DFT results

Within DFT (r2SCAN), Al at the Σ5 (310)[001] symmetric tilt grain boundary in bcc Mo (one solute atom per 0.78 nm²) (remark: this method missed its lab check) is found to have an E_seg at the most favorable segregation site, relative to a substitutional site in bulk Mo (negative if bound) of -0.14 eV.

Sn at the coincidence interface of Mo(001) with TiN(001) (one solute atom per 0.79 nm², matched at 8:9 surface cells, rotated by 45°, TiN strained by -0.7% and -0.7%) was studied in RPBE (remark: not checked against measurements; an idealized interface, with no sites tried inside the TiN), where its E_seg at the most favorable segregation site, relative to a substitutional site in bulk Mo (negative if bound) equals -1.21 eV.